First-principles data

At the r2SCANh level, 2H delafossite AuAlO2 shows a formation energy from the elements of -2.09 eV atom⁻¹.
According to r2SCAN+U, NiFeO(AsO4) [C2/c, no. 15] has a maximum altermagnetic splitting ΔE_max of 0.45 eV, a mean altermagnetic spin-splitting energy ⟨ΔE⟩ of 0.101 eV and an energy gain of the most stable altermagnetic configuration over the lowest non-altermagnetic one of 11.8 meV per magnetic atom.
According to r2SCAN+rVV10, Na2FePo2 [Ibam, no. 72] has a maximum local moment m_max of 3.35 μB, a magnetization of 0.00 T and a magnetic energy difference ΔE = E_other − EFM (lowest-energy other order) of -26 meV per magnetic atom.
According to the RPA on formation and cohesion (on PBEsol's orbitals), SnTe2S6 [P-3, no. 147] (remark: from white Sn) has a RPA formation energy of -0.14 eV atom⁻¹.
At the r2SCAN+rVV10 level, PdGa2S4 [C2/m, no. 12] shows a D_calc of 4.58 g/cm³, an energy relative to the most stable decomposition products of 82 meV per atom and a cohesive energy (E_coh) of 3.89 eV atom⁻¹.
According to HSE06 hybrid DFT, Na3LuSb2 [I-42d, no. 122] has a computed band gap Eg of 1.96 eV.
At the r2SCAN meta-GGA level, NaTiTaO5 [P21/m, no. 11] shows a D_calc of 5.01 g/cm³, an energy relative to the most stable decomposition products of 64 meV per atom and a cohesive energy (E_coh) of 6.48 eV atom⁻¹.
According to r2SCAN+U, PbFe2O4 [R-3, no. 148] has a V/N of 17.8 Å³/atom.
According to r2SCAN+rVV10, Cs2AuBrCl6 [C2/m] has a D_calc of 3.85 g/cm³ and a cohesive energy (E_coh) of 2.73 eV atom⁻¹.
At the HSE06 hybrid DFT level, ScNbNi2Sn2 [R3m] shows a computed smallest direct band-gap energy Eg,dir of 1.35 eV.
Experimentally, CrN (Fm-3m) has a formation enthalpy of -121 kJ/mol (298 K). At the DFT (PBE) level, orthorhombic CrN [Pmmn] shows a formation energy from the elements of -0.47 eV atom⁻¹.
According to r2SCAN+U+rVV10, W2HI2Br3 [Ama2, no. 40] has a computed smallest direct band-gap energy Eg,dir of 3.14 eV.
According to r2SCAN meta-GGA, EuYbAg2Sb2 [P3m1] has a computed band gap Eg of 0.00 eV.
At the r2SCAN meta-GGA level, Nb4Tl2C3 [P-3m1] shows a D_calc of 10.01 g/cm³, an energy relative to the most stable decomposition products of 97 meV per atom, a cohesive energy (E_coh) of 6.29 eV atom⁻¹ and a D(EF) of 0.40 per eV per atom.
According to G0W0 with the Bethe-Salpeter equation (from r2SCAN), NaSrBr3 [R-3, no. 148] has a computed optical energy gap from BSE on top of G0W0 of 6.65 eV, a lowest G₀W₀-BSE excitation energy at Q = 0 of 6.65 eV and a computed electron–hole binding energy counted in the optical gap E_opt of 0.65 eV.
According to r2SCAN linear response, Fe5HfS8 [R-3m] has a spin-wave bandwidth (linear response) of 116 meV, a Curie-Weiss temperature from linear response of -926 K and a MFA Curie temperature from linear-response Jij of 689 K.
At the r2SCAN meta-GGA level, Co2NiPt [Imma] shows a V/N of 12.1 Å³/atom.
At the r2SCAN meta-GGA level, GdZr4N5 [P4/nmm, no. 129] shows a D_calc of 7.77 g/cm³, a cohesive energy (E_coh) of 6.95 eV atom⁻¹ and a D(EF) of 0.29 per eV per atom.
According to HSE06 hybrid DFT, Ba2Pb [Fm-3m, no. 225] has a computed smallest direct band-gap energy Eg,dir of 0.45 eV.
According to r2SCAN meta-GGA, CsCuO2 [Cmcm, no. 63] has a computed smallest direct band-gap energy Eg,dir of 1.60 eV.
At the r2SCAN meta-GGA level, YRu2Be2 [I4/mmm, no. 139] (no spin) shows a D_calc of 6.94 g/cm³, a cohesive energy (E_coh) of 5.04 eV atom⁻¹ and a D(EF) of 0.75 per eV per atom.
According to r2SCAN+U, Sr2La2NiAlO8 [Cmmm, no. 65] has a total magnetic moment per atom of 0.00 μB/atom.
According to r2SCAN meta-GGA, Gd2NF3 [Pmc21, no. 26] (remark: the magnetic order is undecided) has a maximum local moment m_max of 6.86 μB, a magnetization of 0.00 T and a magnetic energy difference ΔE = E_other − EFM (lowest-energy other order) of 0.0 meV per magnetic atom.
According to r2SCAN+U, AgFe2OF5 [Imm2] has a formation energy from the elements of -2.12 eV atom⁻¹.